| compound | system | method | remark | common logarithm of the high-pressure limiting rate coefficient in cm³ molecule⁻¹ s⁻¹ at 100 °C | common logarithm of the high-pressure limiting rate coefficient in cm³ molecule⁻¹ s⁻¹ at 200 °C | common logarithm of the high-pressure limiting rate coefficient in cm³ molecule⁻¹ s⁻¹ at 300 °C | common logarithm of the high-pressure limiting rate coefficient in cm³ molecule⁻¹ s⁻¹ at 400 °C |
|---|---|---|---|---|---|---|---|
| gas-phase reaction of Rh(CH₂CHCH₂)(CO) with NH₃ giving the oxidative-addition product RhH(CH₂CHCH₂)(NH₂)(CO) | - | transition-state theory with Eckart tunneling on CCSD(T)//ωB97X-D3(BJ) | the same calculation in ωB97M-V missed its lab check on rates; may be far slower at low pressure; the pair may be trapped as a complex; its basis overbinds saddles with such heavy atoms, so the barrier is probably too low | -16.8 | -16.1 | -15.7 | -15.3 |
| gas-phase reaction SiCl(CH₃)₃ + N₂H₄ → Si(CH₃)₃(NHNH₂) + HCl | - | transition-state theory with Eckart tunneling on PW6B95-D3(BJ)//ωB97X-D3(BJ) | the same calculation in ωB97M-V missed its lab check on rates | -25.1 | -22.9 | -21.5 | -20.4 |
| vapor-phase ligand exchange between MoO₂I₂ and SiH₃N(CH₃)₂ giving MoO₂(N(CH₃)₂)I and SiH₃I | - | transition-state theory with Eckart tunneling on r2SCAN-D4//ωB97X-D3(BJ) | not checked against measurements | -22.6 | -21.2 | -20.3 | -19.7 |
| gas-phase protolysis Rh(CH2CHCHCH2)Cp + N2H4 → Rh(CH2CHCHCH2)(NH2NH) + CpH | - | transition-state theory with Eckart tunneling on PBE0-D3(BJ)//ωB97X-D3(BJ) | the same calculation in ωB97M-V missed its lab check on rates | -33.4 | -29.5 | -26.9 | -25.1 |
| gas-phase reaction SiH₂Cl₂ + (CH₃)₂NNH₂ → SiH₂ClNHN(CH₃)₂ + HCl | - | transition-state theory with Eckart tunneling on r2SCAN-D4//ωB97X-D3(BJ) | the same calculation in ωB97M-V missed its lab check on rates | -18.7 | -17.9 | -17.4 | -17.0 |
| gas-phase addition MoO2(acac)2 + HCl → MoO(acac)2(OH)Cl | acac: acetylacetonate | transition-state theory with Eckart tunneling on PW6B95-D3(BJ)//ωB97X-D3(BJ) | not checked against measurements; part of the path wasn't followed, so the barrier may be higher; may be far slower at low pressure | -24.2 | -22.1 | -20.7 | -19.7 |
| gas-phase reaction MoH2Cp2 + Si(OH)(NH2)3 → MoH2(OSi(NH2)3)Cp + CpH | second reactant: a molecular model of a silanol on nitride; surface modeled: silicon nitride | transition-state theory with Eckart tunneling on ωB97M-V//ωB97X-D3(BJ) | not checked against measurements | -39.5 | -34.7 | -31.5 | -29.3 |
| the gas-phase oxidative addition IrH(CO)3 + H2 → IrH3(CO)3 | - | transition-state theory with Eckart tunneling on ωB97M-V//ωB97X-D3(BJ) | this method missed its lab check on rates; may be far slower at low pressure | -11.3 | -11.0 | -10.9 | -10.7 |
| gas-phase ligand exchange Rh(acac)(cod) + Al(CH3)3 → Rh(CH3)(cod) + Al(acac)(CH3)2 | acac: acetylacetonate, cod: 1,5-cyclooctadiene | transition-state theory with Eckart tunneling on ωB97M-V//ωB97X-D3(BJ) | not checked against measurements; in ωB97M-V at 300 °C it's limited by collisions, so only an upper bound; one step's saddle wasn't found in DFT; overstated, as the saddle lies below the reactants | -9.5 | -9.5 | -9.7 | -10.4 |
| gas-phase silyl group transfer between TaCl₅ and Si₂Cl₆ producing Ta(SiCl₃)Cl₄ and SiCl₄ | - | transition-state theory with Eckart tunneling on r2SCAN-D4//ωB97X-D3(BJ) | not checked against measurements; a far lower saddle may exist | -41.2 | -35.9 | -32.3 | -29.8 |
| the gas-phase protolysis SiH3N(CH3)2 + N2H4 → SiH2(N(CH3)2)(NHNH2) + H2 | - | transition-state theory with Eckart tunneling on ωB97M-V//ωB97X-D3(BJ) | this method missed its lab check on rates | -33.0 | -29.3 | -26.8 | -25.0 |
| homogeneous gas reaction in which TaBr₅ and AlH₃ swap ligands to yield TaHBr₄ and AlH₂Br | - | transition-state theory with Eckart tunneling on PW6B95-D3(BJ)//ωB97X-D3(BJ) | not checked against measurements; in ωB97M-V at 300 °C it's limited by collisions, so only an upper bound; overstated, as the saddle lies below the reactants | -9.4 | -9.3 | -9.3 | -9.3 |